Computed values

With PBEsol ΔSCF on r²SCAN+rVV10 geometries, we obtain for a surface Zn atom (bonded to 2 O and 2 F, and to Cl of the adsorbate; 2.6 Å below the adsorbate-free surface's top heavy atom) beside intact adsorbed MoO2Cl2 on fluorinated hexagonal (wurtzite) ZnO(10-10) with a surface F density of 11.9 nm⁻² (coverage 0.75 per nm²) (remark: its lab check passed, but had no case like this; the surface is metastable, as it has a lower form; partly dissociated, with a bond stretched by over 18%; its calibration, in a metal, may not carry over; at best metastable, as a reacted form is lower; a bond of the surface opens) a Zn 2p3/2 core-level binding energy (CLBE, from the surface's pre-adsorption vacuum level, aligned to one measured peak) of 1028.17 eV.